Computed values

Calculations on the reaction O-H* + Hf(NMe2)4 → O-Hf(NMe2)3* + HNMe2 (Hf(NMe2)4 = tetrakis(dimethylamido)hafnium) at a full inhibitor layer of chlorotrimethylsilane (bound by SiMe3Cl + H* → SiC3H9* + HCl; 2.5 per nm²) on non-crystalline HfO₂ with 6.7 surface OH groups per square nanometer (supercell area of 1.19 nm²) with r²SCAN+rVV10 (remark: not checked against measurements; a surface atom is drawn up, over an unknown barrier; one patch of a glass that a learned potential made) yield an E(adsorbed products) − E(separated reactants) of -0.55 eV and an energy of the separated products relative to the separated reactants of -0.04 eV.

With HISS, we obtain for Al-on-Ga substitutional defect near the amorphous Al₂O₃/amorphous InGaZnO₄ heterointerface (within non-crystalline InGaZnO₄, 0.4 Å from interface no. 1) (remark: one site in one model; shallow levels aren't counted) a stable charge q between the valence and conduction band edges of a-InGaZnO₄ of 0.00 e.

With rev-vdW-DF2, we obtain for the elementary step CH₃C(CH)CHC(CH₂)CH₂* + * → CH₃C(C)CHC(CH₂)CH₂* + H* on Ru(101̄5) a d(C–H) at the transition state for the bond being cleaved of 1.48 Å, a rigid-slab imaginary frequency at the first-order saddle point, given as a positive number of 712 1/cm, a net adsorbate charge at the transition state from Bader analysis of -1.07 e and a ΔE_ZPE‡ for the forward reaction of -0.26 eV.

With HSE06 on r²SCAN geometries, we obtain for an In atom (bonded to 5 O and 1 H; to 6 O without the defect; 2.11 Å from the defect) at an O vacancy holding one H (charge +1; as H on metal; the missing O was bonded to 2 In and 2 Zn; nearest metals Zn at 2.0 Å, Zn at 2.0 Å, In at 2.1 Å, Zn at 3.2 Å and Ga at 3.3 Å) in amorphous InGaZnO4 (cooled at 270 K/ps) (remark: such values missed their lab check, which had only other elements; a learned potential made the glass; includes a lasting rearrangement of the glass; the sign means little, as η is near 1) a C_Q (e²qQ/h) of ¹¹⁵In of -259 MHz.